Computed values

As measured, bulk HfO2 (monoclinic, P21/c) has a band gap of 6.0 eV (approximate). According to PBE0@PBE, the (100) surface of anatase HfO2 (I41/amd) (7.9 Å film) has a calculated VBM–CBM gap of 6.79 eV.
At the HSE06@PBE level, a MgCdZnO3(0 1 0) slab (Cm) (6.6 Å film) shows a calculated VBM–CBM gap of 3.02 eV.
Experimentally, BN (hexagonal, P63/mmc) has a band gap of 5.9 eV (monolayer, 298 K, approximate value). At the HSE06@PBE level, a nanosheet of boron nitride (Fmm2) (3 layers) shows a calculated VBM–CBM gap of 5.13 eV.
At the PBEsol level, the (001) surface of RuNi2Si6 (Immm) (5.8 Å film) shows a calculated VBM–CBM gap of 0.00 eV.
At the PBE level, a TiCrH(1 1 0) slab (Amm2) (7.5 Å film) (remark: doubtful) shows a calculated VBM–CBM gap of 0.00 eV.
According to HSE06@PBE, an ordered Ge0.5Si0.5O2(0 1 0) slab (P21/c) (4.4 Å film) has a calculated VBM–CBM gap of 4.81 eV.
According to PBE, a CaGa2(10-10) slab (P63/mmc) (11.7 Å film) has a calculated VBM–CBM gap of 0.00 eV.
Measurements on ZnTe0.5S0.5 (alloy) find a band gap of 2.36 eV. According to HSE06, ordered ZnTe0.5S0.5 (P-4m2) has a calculated VBM–CBM gap of 1.84 eV.